{"compound": "AlGaSb₂", "space_group": "P-4m2, No. 115", "system": "missing Ga atom, in the growth that favours it most", "method": "r2SCAN+rVV10 with HSE06 band edges", "formation energy with Fermi level at valence band top (charge +1) [eV]": 2.37, "formation energy with Fermi level at valence band top (charge -1) [eV]": 2.87, "formation energy with Fermi level at valence band top (charge -2) [eV]": 3.21, "formation energy with Fermi level at valence band top (charge -3) [eV]": 3.86}